Task: estimate the r²SCAN result for Pt3Pd4Mn2 in C2/m.
Answer: elastic constant (C11) 275 GPa, elastic constant (C12) 168 GPa, elastic constant (C13) 126 GPa, elastic constant (C22) 237 GPa, elastic constant (C23) 156 GPa and elastic constant (C33) 278 GPa

Q: What does r2SCAN+rVV10 give for CuIn2Se3S in P1?
A: The elastic constant (C44) is 20.5 GPa, the elastic constant (C55) is 19.6 GPa, the elastic constant (C66) is 19.9 GPa, the elastic constant (C14) is 1.2 GPa, the elastic constant (C15) is 1.6 GPa and the elastic constant (C16) is -1.3 GPa.